## NdPt₄Hg (F-43m, cubic)
DFT (r2SCAN) results
V/N: 19 Å3/atom

## AcNi₂Ge (R-3m, rhombohedral)
DFT (r2SCAN) results
V/N: 19 Å3/atom

## Ta2NbB4 (Immm)
DFT (r2SCAN) results
V/N: 10 Å3/atom

## Cu₂ZnSiSe₂S₂ (C2, monoclinic)
r2SCAN+rVV10 results
V/N: 19 Å3/atom

## HgV₄O₁₀ (C2/m, monoclinic)
DFT (r2SCAN) results
V/N: 13 Å3/atom

## V4Ir4C3 (R-3m), no spin
DFT (r2SCAN) results
V/N: 11 Å3/atom

## NaBiSe2 (R-3m)
r2SCANh results
V/N: 27 Å3/atom

## Sb₈O(NO₃)(PO₄)₇ (Cm, monoclinic)
rev-vdW-DF2 results
V/N: 14 Å3/atom